{"compound": "cyclo[CH2CH2CH2CH2CH2]* -> cyclo[CH2CH2CH2CH2CH]* + H* on Si-terminated CoSi2(111)", "method": "rev-vdW-DF2", "dTS(C-H), breaking bond [Å]": 1.50, "ν_imag of the transition state (magnitude, slab frozen) [cm^-1]": 1154, "q_Bader(ads) at the TS [e]": -0.29, "change in forward activation energy on including zero-point energy [eV]": -0.16}
{"compound": "gaseous ZrF4(OMe2)", "system": "name: (dimethyl ether)tetrafluorozirconium", "method": "ωB97M-V//ωB97X-D3(BJ)", "ΔE for relaxation of the cation from the neutral geometry to a weakly bound fragment complex [eV]": -1.19}
{"compound": "InCl2⁺ formation from gas-phase InCl2I (e⁻ + InCl2I → InCl2⁺ + I + 2e⁻)", "method": "PBE0-D3(BJ)//ωB97X-D3(BJ)", "remark": "not checked against measurements", "0 K thermochemical threshold energy [eV]": 10.74}
{"compound": "gaseous ZrCl3Br", "method": "PBE0-D3(BJ)", "d(Zr-Cl), centre to ligand [Å]": 2.315, "d(Zr-Br), centre to ligand [Å]": 2.466, "IAO charge on the central Zr [e]": 1.22, "q(Zr) of the central atom from Bader analysis [e]": 2.33}
{"compound": "dissociation of adsorbed SiBrI2 into SiI2* and Br* on Si-terminated TaSi2(10-12)", "method": "harmonic transition-state theory on optB88-vdW//rev-vdW-DF2", "remark": "the same calculation in rev-vdW-DF2 missed its lab check on barriers", "log₁₀ of the forward rate constant kf (s⁻¹) at 200 °C": 9.8, "log₁₀ of the forward rate constant kf (s⁻¹) at 300 °C": 10.3, "log₁₀ of the forward rate constant kf (s⁻¹) at 400 °C": 10.6, "common logarithm of the rate constant of the back reaction in s⁻¹ per site, at 300 °C and unit coverages": 8.5}
{"compound": "vacant O site near the boundary between non-crystalline HfO2 and non-crystalline InGa3Zn2O8", "system": "2.6 Å into the amorphous InGa3Zn2O8 from interface 2, at a site bonded to 1 Ga + 1 In + 1 Zn", "method": "TASK", "remark": "one site in one model; shallow levels aren't counted; a lower structure may be missing", "energetically favored charge state with the Fermi level at the top of the valence band of amorphous InGa3Zn2O8 [e]": 2, "q(EF = E_CBM), a-InGa3Zn2O8 [e]": 0.00}
{"compound": "amorphous In-Ga-Zn-O (In:Ga:Zn = 4:1:1)", "system": "Ga atom (neighbours O at 1.90, 1.96, 1.98, 2.05, 2.09 and 2.11 Å; nearest metal In at 3.01 Å), defect-free, quenched sample 3", "method": "r²SCAN", "remark": "not checked against measurements; a learned potential made the glass", "initial-state chemical shift of the Ga 1s binding energy from its mean in the defect-free film [eV]": -0.09}
{"compound": "non-crystalline Al2O3 with 7.2 surface OH groups per square nanometer", "system": "reaction [C5H7O2]* + Mo(MeCp)(CO)2(NO) → [C5H7O2]Mo(MeCp)(CO)(NO)* + CO (Mo(MeCp)(CO)2(NO) = dicarbonyl(methylcyclopentadienyl)(nitrosyl)molybdenum) at a full inhibitor layer of acetylacetone (enol) (bound by Hacac + OH* → C5H7O2* + H2O; 3.6 per nm²), less one molecule per cell,, 1.11 nm² cell", "method": "optB88-vdW//r²SCAN+rVV10", "remark": "not checked against measurements; an unconfirmed saddle; one patch of a glass that a learned potential made; the slab has a lower form", "ETS relative to the separated reactants [eV]": 1.63, "reaction barrier from the adsorbed state [eV]": 2.49}
{"compound": "bixbyite indium(III) oxide", "system": "Ti_In–Vac_In, charge -1, spin 1/2, on the In site with 6 O at a mean 2.18 Å and the In site with 6 O at a mean 2.19 Å, about C1 symmetry, nucleus: In with 6 O at 2.13 to 2.23 Å, 4.7 Å from the atom with the most spin", "method": "HSE", "remark": "this charge is never the stable one; the isotropic part lacks core polarization", "A_iso(¹¹⁵In) [MHz]": -19.2, "¹¹⁵In dipolar hyperfine coupling T (A∥ = A_iso + 2T) [MHz]": 0.95}
{"compound": "gaseous GeH(CF3)⁺", "system": "doublet, cation of: hydrido(trifluoromethyl)germanium", "method": "ωB97X-D3(BJ)", "Ge Hirshfeld charge [e]": 0.80, "H Hirshfeld charge [e]": 0.04, "Hirshfeld charge on the CF₃ group [e]": 0.16, "Hirshfeld ρs(Ge)": 0.65, "Hirshfeld ρs(H)": 0.09, "sum of Hirshfeld atomic spin populations over the trifluoromethyl ligand": 0.27}
{"compound": "amorphous Si3N4 with 4.3 NH2 and 4.3 NH per nm²", "system": "etch step (*N)3Si(NH2) + HF(g) + HF(g) → (*N)2SiF(NH2) + *NH + HF(g) (HF breaking the Si-N back bond, with a second HF as the proton's relay), at a site where one Si atom starts bonded to N at 1.73, N at 1.73, N at 1.79, N at 1.79 Å, 1.16 nm² cell", "method": "r²SCAN+rVV10", "remark": "not checked against measurements; one patch of a glass that a learned potential made; one site of one small amorphous model; the surface is metastable, as it has a lower form", "E_coads of both molecules before reaction (negative if bound) [eV]": -1.76, "energy of reaction at the most favorable site found, from isolated reactants to desorbed products [eV]": -2.15}
{"compound": "zinc-blende aluminium phosphide", "system": "Si_i center, charge +2, no free-carrier scattering, 1e20 defects/cm³", "method": "PBEsol (partly with r²SCAN force constants) + T-matrix and Boltzmann transport", "remark": "the same calculation in r2SCAN missed its lab check on dopants that give free carriers; the defect's scattering is probably a little low", "mean phonon relaxation rate due to defect scattering at 1 THz [ns⁻¹]": 0.62, "mean phonon relaxation rate due to defect scattering at 1.5 THz [ns⁻¹]": 13, "mean phonon relaxation rate due to defect scattering at 2 THz [ns⁻¹]": 420, "mean phonon relaxation rate due to defect scattering at 3 THz [ns⁻¹]": 79, "mean phonon relaxation rate due to defect scattering at 4 THz [ns⁻¹]": 110, "mean phonon relaxation rate due to defect scattering at 6 THz [ns⁻¹]": 150}
{"compound": "SiHF2 + I⁺ + 2e⁻ channel in the electron ionization of gas-phase SiHF2I", "method": "ωB97M-V//ωB97X-D3(BJ)", "remark": "not checked against measurements", "0 K thermochemical threshold energy [eV]": 13.66}
{"compound": "the gas-phase dissociative electron attachment e⁻ + TaFCl4 → TaFCl3 + Cl⁻", "method": "ωB97M-V//ωB97X-D3(BJ)", "remark": "not checked against measurements", "0 K thermochemical threshold energy [eV]": 0.16}
{"compound": "cubic scandium trialuminide (Al3Sc)", "space_group": "No. 221", "system": "hydrogen trapped by the scandium vacancy, H next to 4 Al and 1 Sc", "method": "RPBE on rescaled r²SCAN geometries", "remark": "not checked against measurements", "interstitial H–vacancy binding energy without zero-point correction (positive = attractive) [eV]": 0.14, "Eb(H–vacancy) for interstitial H (positive = bound, incl. r²SCAN ZPE) [eV]": 0.19}
{"compound": "a-Ga-Zn-O (cation ratio Ga:Zn = 5:1)", "system": "O atom (bonded to 2 Ga and 1 Zn; 3.14 Å from the defect) at an O vacancy (charge 0; the missing O was bonded to 3 Ga; nearest metals Ga at 1.5 Å, Ga at 1.9 Å, Ga at 2.5 Å, Ga at 3.1 Å and Ga at 3.5 Å)", "method": "r²SCAN", "remark": "not checked against measurements; a learned potential made the glass; with the core hole its sign may differ", "initial-state chemical shift of the O 1s binding energy from its mean in the defect-free film [eV]": -0.28, "O 1s BE shift (initial state only, same atom, defective minus pristine) [eV]": -0.33}
{"compound": "gas-phase dissociation Si(NH2)(OMe)3 → Si(NH2)(OMe)2 + OCH3", "method": "B2GP-PLYP-D3(BJ)//ωB97X-D3(BJ)", "remark": "not checked against measurements", "dissociation energy at 0 K [eV]": 5.27}
{"compound": "gas-phase protolysis Pt(CH3)2(cod) + HCl → Pt(CH3)(cod)Cl + CH4", "system": "cod: 1,5-cyclooctadiene", "method": "PBE0-D3(BJ)//ωB97X-D3(BJ)", "remark": "the same calculation in ωB97M-V missed its lab check on activation energies", "ΔH‡(298 K) relative to separated reactants on the singlet surface [kJ mol⁻¹]": 34.0}
{"compound": "association equilibrium [MoO4]²⁻ + C9H7NO ⇄ [MoO3(C9H6NO)(OH)]²⁻ in aqueous medium", "system": "ligand, in any protonation state: 8-hydroxyquinolinate", "method": "PBE0-D3(BJ)/SMD//B3LYP-D4 with no outer waters", "remark": "not checked against measurements, and ωB97M-V/SMD's mean absolute error on binding constants is 8.1 log units", "decadic logarithm of Keq at 25 °C": -7.3}
{"compound": "extra Na atom in PSG with P:Si = 1:8", "system": "Fermi level at mid-gap", "method": "PBEsol on r²SCAN geometries", "remark": "not checked against measurements; the glass is a bond-switching model", "energetically favored charge state [e]": 1}
{"compound": "rupture of the Si–O linkage of Si(OSiH3)2(OH)-OSiH3 (a molecular model of SiO2) on attack by HF together with HCl in water", "system": "3 further explicit waters, etchant at 1 mol/L, its parts already together, associative path", "method": "LC-ωPBE-D3(BJ)/SMD//B3LYP-D4", "remark": "this method missed its lab check; the change with temperature is unreliable", "log10 of the reaction rate per bond in 1/s from the Eyring equation at 80 °C with the preassociated etchant complex at 1 M": 1.1}
{"compound": "Sc,V-codoped polar orthorhombic ZrO2 (Pca2₁) with 9.38% Sc and 9.38% V on the cation sites", "system": "stress-free, one quasi-random Zr26Sc3V3O64 cell", "method": "r²SCAN", "remark": "linear only in small fields", "orientationally averaged static dielectric constant, clamped cell": 32.4, "long-axis (a) static dielectric constant, strain-clamped": 27.1, "ε22^S (static)": 34.7, "κ along the polar axis c (static, fixed strain)": 35.3}
{"compound": "dissociative electron attachment to gas-phase TeH(SH) yielding H⁻ and Te(SH)", "method": "CCSD(T)//ωB97X-D3(BJ)", "remark": "not checked against measurements", "0 K thermochemical threshold energy [eV]": 1.86}
{"compound": "Si0.75Ge0.25(001)/SiO2 interface with Si0.75Ge0.25 pseudomorphically strained to Si", "system": "Si dangling bond (backed by two Si and one Ge, a model of the Pb1 centre) near the interface, 1.0 Å into the Si0.75Ge0.25 from interface 1, total charge 0, reaction: Si• + HCl → Si-Cl + H", "method": "r²SCAN", "remark": "one path at one site in one model; not checked against measurements", "EIS relative to neutral DB + HCl(g) [eV]": -0.02, "energy change from the isolated neutral dangling bond and gaseous HCl to the final state [eV]": 1.31, "ΔE of reaction, isolated reactants to isolated products [eV]": 1.40}
{"compound": "LaAuGe", "space_group": "P63mc", "system": "r2SCAN structure", "method": "LAK + Boltzmann transport with a constant mean free path", "remark": "not checked against measurements", "orbital magnetoresistance with the field perpendicular to the current (three-axis average, field × mean free path = 100 T nm) [%]": 1.4, "orbital magnetoresistance with the field perpendicular to the current (three-axis average, field × mean free path = 1000 T nm) [%]": 90, "longitudinal orbital magnetoresistance Δρ/ρ at Bℓ = 100 T nm, averaged over three axes [%]": 0.037, "longitudinal orbital magnetoresistance Δρ/ρ at Bℓ = 1000 T nm, averaged over three axes [%]": 0.79}
{"compound": "amorphous In-Ga-Zn oxide (In:Ga:Zn = 1:3:2)", "system": "O atom (bonded to 1 In, 1 Ga and 1 Zn; 2.78 Å from the defect) at an O vacancy holding one H (charge +1; as H on metal; the missing O was bonded to 2 Ga and 1 Zn; nearest metals Ga at 1.7 Å, Zn at 1.9 Å, Ga at 2.1 Å, Ga at 2.9 Å and In at 3.5 Å)", "method": "LAK on r²SCAN geometries", "remark": "such values missed their lab check; a learned potential made the glass", "¹⁷O NMR quadrupolar coupling parameter C_Q [MHz]": 4.34}
{"compound": "La-substituted polar orthorhombic Hf0.5Zr0.5O2 with La on 6.25% of cation sites and 1.56% of the O sites vacant to compensate it", "system": "(111) film at +3% biaxial strain, one quasi-random Hf15Zr15La2O63 cell", "method": "r²SCAN", "remark": "not checked against measurements", "calculated band-gap energy (counting any defect levels) [eV]": 4.00}
{"compound": "Fe + Br system (two neutral atoms in free space)", "system": "lowest electronic state found", "method": "scalar-relativistic r²SCAN", "gap from the lowest to the next electron configuration found with the atoms 0.3 Å apart [eV]": 0.44, "gap from the lowest to the next electron configuration found with the atoms 0.35 Å apart [eV]": 0.49, "gap from the lowest to the next electron configuration found with the atoms 0.4 Å apart [eV]": 0.05, "gap from the lowest to the next electron configuration found with the atoms 0.45 Å apart [eV]": 0.06, "gap from the lowest to the next electron configuration found with the atoms 0.5 Å apart [eV]": 0.89, "gap from the lowest to the next electron configuration found with the atoms 0.9 Å apart [eV]": 0.35}
{"compound": "gaseous SbS", "system": "name: antimony monosulfide", "method": "B2GP-PLYP-D3(BJ)//ωB97X-D3(BJ)", "remark": "not checked against measurements", "VIE [eV]": 7.56, "adiabatic ionisation energy [eV]": 7.61, "vertical electron affinity EA_v [eV]": 1.52, "EA (adiabatic) [eV]": 1.70}
{"compound": "(0001) face of alpha-quartz SiO2 bearing 9.7 geminal silanols per square nanometer", "system": "etch step (*O)SiF3 + Cl2(g) → *OCl + SiClF3(g) (Cl2 breaking the last Si-O back bond; once the site has reacted with 1 HF), 1.44 nm² cell", "method": "r²SCAN+rVV10", "Si-Cl distance at the transition state (a bond that the reaction forms) [Å]": 3.28, "O-Cl distance at the transition state (a bond that the reaction forms) [Å]": 1.95, "TS bond distance of the Cl–Cl bond cleaved in the reaction [Å]": 2.26, "scissile Si–O bond length in the transition structure [Å]": 2.50}
{"compound": "elementary step cyclo[C(CH2CH2)CHCHCHCHCH]* + O* -> cyclo[C(CHCH2)CHCHCHCHCH]* + OH* on the Ru(10-15) surface", "method": "harmonic transition-state theory on rev-vdW-DF2", "remark": "this method missed its lab check on barriers; a lower path, on which other bonds change too, may exist", "log10(kf/s⁻¹) at 200 °C, per site at unit coverages": -1.3, "log10(kf/s⁻¹) at 300 °C, per site at unit coverages": 1.2, "log10(kf/s⁻¹) at 400 °C, per site at unit coverages": 2.9, "common logarithm of the rate constant of the back reaction in s⁻¹ per site, at 300 °C and unit coverages": -2.6}
{"compound": "a Ga dangling bond (backed by three N) with added F near the interface of SiO2 on the polar faces of Al0.25Ga0.75N", "system": "0.6 Å into the Al0.25Ga0.75N from interface 1, the metal face, (0001), of Al0.25Ga0.75N against SiO2", "method": "HSE", "remark": "one site in one model; the site was built around H, so may be tight; a lower structure may be missing; the passivant also bonds to other atoms; not checked against measurements", "binding energy (positive if bound) relative to interstitial F 4.8 Å into the Al0.25Ga0.75N (Fermi level at the VBM of Al0.25Ga0.75N) [eV]": 0.99, "binding energy (positive if bound) relative to interstitial F 4.8 Å into the Al0.25Ga0.75N (Fermi level at mid-gap of Al0.25Ga0.75N) [eV]": 3.32, "binding energy (positive if bound) relative to interstitial F 4.8 Å into the Al0.25Ga0.75N (Fermi level at the CBM of Al0.25Ga0.75N) [eV]": 2.68}